TiCoPdSn (I-4m2) was studied in r²SCAN, where its DOS(E<sub>F</sub>) equals 0.39 per eV per atom.

Within r²SCAN, orthorhombic ZnCo<sub>2</sub>Zr<sub>2</sub> (Immm) is found to have a DOS(E<sub>F</sub>) of 0.59 per eV per atom.

hexagonal Al<sub>3</sub>Ca (P6<sub>3</sub>/mmc) was studied in r²SCAN, where its DOS(E<sub>F</sub>) equals 0.42 per eV per atom.

La11Zn4In9 (Cmmm) was studied in r²SCAN, where its DOS(E<sub>F</sub>) equals 0.58 per eV per atom.

tetragonal BiZr<sub>2</sub>Hf (I-4) was studied in r²SCAN, where its DOS(E<sub>F</sub>) equals 0.55 per eV per atom.

Within r²SCAN+rVV10, orthorhombic Bi<sub>3</sub>Zn<sub>2</sub>Ba<sub>2</sub> (Cmcm) is found to have a DOS(E<sub>F</sub>) of 0.22 per eV per atom.

Within r²SCAN, V6ZnGa (Amm2) is found to have a DOS(E<sub>F</sub>) of 0.78 per eV per atom.

tetragonal La<sub>4</sub>GeSb<sub>2</sub> (I-42d) was studied in r²SCAN+rVV10, where its DOS(E<sub>F</sub>) equals 0.93 per eV per atom.

monoclinic Au<sub>2</sub>Cu<sub>3</sub>Pd<sub>4</sub> (C2/m) was studied in r²SCAN, where its DOS(E<sub>F</sub>) equals 0.48 per eV per atom.

tetragonal Cu<sub>2</sub>La<sub>4</sub>O (I4/mmm) was studied in r²SCAN, where its DOS(E<sub>F</sub>) equals 0.88 per eV per atom.

triclinic Pt<sub>2</sub>Ni<sub>6</sub>W (P-1) was studied in r²SCAN, where its DOS(E<sub>F</sub>) equals 1.05 per eV per atom.

tetragonal RhMnLaP<sub>2</sub> (I-4m2) was studied in r²SCAN, where its DOS(E<sub>F</sub>) equals 0.55 per eV per atom.

Within r²SCAN, trigonal Al<sub>8</sub>Mg<sub>3</sub>Sr (P3m1) is found to have a DOS(E<sub>F</sub>) of 0.41 per eV per atom.

Within r²SCAN, tetragonal IrRhCaSi<sub>2</sub> (I-4m2) is found to have a DOS(E<sub>F</sub>) of 0.26 per eV per atom.

Within r²SCAN, orthorhombic Al<sub>4</sub>Ru<sub>3</sub>Ni (Pmmm) is found to have a DOS(E<sub>F</sub>) of 0.49 per eV per atom.

Within r²SCAN, La6Ni2Ir (P21/c) is found to have a DOS(E<sub>F</sub>) of 0.91 per eV per atom.